First-principles data

Calculations on CH2CH2OH on Mo(110) precovered with 1.7 ethylbenzene molecules per nm² (1.75 nm² cell, PhEt: ethylbenzene) with rev-vdW-DF2 (remark: the search may have missed a lower arrangement of the layer) yield a Bader charge on the adsorbate (net) of -0.55 e, a Δφ on adsorption of -0.19 eV and an upper end of the adsorbate's harmonic vibrational spectrum of 3551 1/cm. Calculations on adsorbed BH3 on Ir(211) with preadsorbed B at 3.7 atoms/nm² (slab area 1.09 × 10⁻¹⁴ cm² per cell) with rev-vdW-DF2 (remark: a bond is so stretched that an adsorbate may be little more than its pieces; an adsorbed state may be short-lived) yield a Bader charge on the adsorbate (net) of 0.10 e, a Δφ on adsorption of -0.17 eV and an upper end of the adsorbate's harmonic vibrational spectrum of 2539 1/cm. Calculations on CH3CHOH on the (0001) surface of ruthenium precovered with 2.9 PF3 species per nm² (slab area 1.02 × 10⁻¹⁴ cm² per cell) with rev-vdW-DF2 yield a Bader charge on the adsorbate (net) of -0.16 e, a Δφ on adsorption of -0.47 eV and an upper end of the adsorbate's harmonic vibrational spectrum of 3527 1/cm. With rev-vdW-DF2, we obtain for SiHCl2 on PF3-precovered (2.9 nm⁻²) Ni-terminated δ-Ni2Si(100), b<a<c (slab area 1.05 × 10⁻¹⁴ cm² per cell) (remark: the layer rearranges into a higher form than its reference, and a lower one may exist) a Bader charge on the adsorbate (net) of 0.01 e, a Δφ on adsorption of 0.01 eV and an upper end of the adsorbate's harmonic vibrational spectrum of 1585 1/cm. With rev-vdW-DF2, we obtain for atomic oxygen adsorbed on Al-terminated NiAl(100) a Bader charge on the adsorbate (net) of -1.65 e, a ΔΦ upon adsorption (1 adsorbate per 1.0 nm²) of 0.20 eV and an upper end of the adsorbate's harmonic vibrational spectrum of 557 1/cm. Calculations on adsorbed NH2 on Rh(111) with preadsorbed F at 11.9 atoms/nm² (slab area 1.01 × 10⁻¹⁴ cm² per cell) with rev-vdW-DF2 (remark: the layer rearranges into a higher form than its reference, and a lower one may exist) yield a Bader charge on the adsorbate (net) of 0.07 e, a Δφ on adsorption of -0.57 eV and an upper end of the adsorbate's harmonic vibrational spectrum of 3161 1/cm. With rev-vdW-DF2, we obtain for SiIN(C(CH3)(NCH3))(CH3) on NiSi(010) with an Ni/Si-terminated surface, indexed with b < a < c a Bader charge on the adsorbate (net) of -1.21 e, a ΔΦ upon adsorption (1 adsorbate per 1.16 nm²) of -0.38 eV and an upper end of the adsorbate's harmonic vibrational spectrum of 3008 1/cm. Calculations on RuH2(PF3)4 on Al-terminated RuAl(100) with a preadsorbed CH3CH(CH2)CH3 density of 1.9 × 10¹⁴ cm⁻² (slab area 1.61 × 10⁻¹⁴ cm² per cell) with rev-vdW-DF2 (remark: an adsorbed state may be short-lived) yield a Bader charge on the adsorbate (net) of -0.29 e, a Δφ on adsorption of -0.12 eV and an upper end of the adsorbate's harmonic vibrational spectrum of 1928 1/cm.